First-principles data

Crystal, Space group, Functional, Result
SnPdRhSc, F-43m, DFT (r2SCAN), absorption cross section per unit volume of a small sphere in water from 400 to 700 nm 15 μm²/μm³; absorption cross section per unit volume of a small sphere in water from 700 to 1350 nm 8.9 μm²/μm³
Sr2MnGeSe5, Cmc21, r2SCAN+rVV10, elastic stiffness constant C44 17.9 GPa; elastic stiffness constant C55 31.1 GPa; elastic stiffness constant C66 24.8 GPa
Ir2Ca2Ge, C2/c, DFT (r2SCAN), computed bandgap energy 0.00 eV
RhSrGe3, I4mm, DFT (r2SCAN), elastic stiffness constant C11 143 GPa; elastic stiffness constant C12 55.6 GPa; elastic stiffness constant C13 64.5 GPa; elastic stiffness constant C33 155 GPa; elastic stiffness constant C44 39.8 GPa; elastic stiffness constant C66 40.2 GPa
ScLiK2Cl6, P2_1/c, r2SCAN+rVV10, potassium 3p occupation number per atom 6.0; centroid of the occupied K 3p PDOS (E_VBM = 0) -11.07 eV; scandium 3d occupation number per atom 1.5; chlorine 3p occupation number per atom 5.6; centroid of the occupied Cl 3p PDOS (E_VBM = 0) -1.21 eV
Ce2Tl3NaS6, C2/m, r2SCAN+rVV10, heat of formation -1.39 eV per atom
W5Nb2Ta5, C2/m, DFT (r2SCAN), elastic stiffness constant C11 351 GPa; elastic stiffness constant C12 191 GPa; elastic stiffness constant C13 184 GPa; elastic stiffness constant C22 327 GPa; elastic stiffness constant C23 216 GPa; elastic stiffness constant C33 321 GPa
RuI3Cl, Cmcm, r2SCAN+rVV10 shifted to the HSE06 gap, index of refraction along a at a wavelength of 589 nm 2.28; RI at 589 nm (along b) 2.22; refractive index at 589 nm for light polarized along c 2.72
NiV2Si, P4/mmm, DFT (r2SCAN), interband contribution to ε2 at 3 eV 16; interband contribution to ε2 at 5 eV 13
Zn4CuRu, Cmmm, DFT (r2SCAN), density of states at the Fermi level 0.35 per eV per atom
GaRhMnTi, I-4m2, DFT (r2SCAN), bandgap pressure coefficient αP -2.4 meV/GPa; computed band-gap deformation potential dE_g/d ln V 0.37 eV; computed derivative of the smallest direct gap with respect to ln V 0.63 eV; fractional change in magnetic moment per fractional change in volume 0.79; bulk modulus under hydrostatic loading 154 GPa
CdHg2F6, P4_2/mnm, DFT (r2SCAN), convex hull distance ΔE_hull 54 meV/atom; atomisation energy per atom 2.66 eV per atom; density ρ 7.16 g/cm^3; spin-orbit-corrected formation energy per atom -1.839 eV per atom